Computed values

compound & case & method & remark & quadrupole coupling C_Q of ¹⁷O [MHz] \\
\hline
non-crystalline In–Ga–Zn oxide with [In]:[Ga]:[Zn] = 3:1:1 & O atom (bonded to 4 Zn; 3.77 Å from the defect) at interstitial H (charge -1; as a hydroxyl; nearest metals In at 2.3 Å, Zn at 2.3 Å, Zn at 2.6 Å, In at 2.7 Å and In at 2.8 Å) & LAK on r²SCAN geometries & such values missed their lab check; a learned potential made the glass; it may ionize in a larger cell; metals trap two of the electrons, and in HSE06 such forms are almost never as stable as charge +1 & 0.58 \\
amorphous Ga-Zn-O with Ga:Zn = 1:5 & O atom (bonded to 4 Zn at 1.94 to 2.03 Å), defect-free, quenched sample 3 & r²SCAN with semicore states & such values missed their lab check; a learned potential made the glass & 1.97 \\
amorphous In-Ga-O with In:Ga = 2:1 & O atom (bonded to 1 In and 2 Ga; 2.56 Å from the defect) at an O vacancy holding two H (charge 0; as two H on metals; the missing O was bonded to 4 In; nearest metals In at 2.2 Å, In at 2.2 Å, In at 2.3 Å, In at 2.4 Å and Ga at 3.7 Å) & HSE06 on r²SCAN geometries & such values missed their lab check; a learned potential made the glass & 5.41 \\
non-crystalline In–Ga–Zn oxide with [In]:[Ga]:[Zn] = 1:4:1 & O atom (bonded to 1 In and 2 Ga; 2.89 Å from the defect) at interstitial H (charge +1; as a hydroxyl; nearest metals Ga at 2.3 Å, Zn at 2.4 Å, Zn at 2.4 Å, Ga at 2.7 Å and Ga at 3.0 Å) & LAK on r²SCAN geometries & such values missed their lab check; a learned potential made the glass; the sign means little, as η is near 1 & -4.24 \\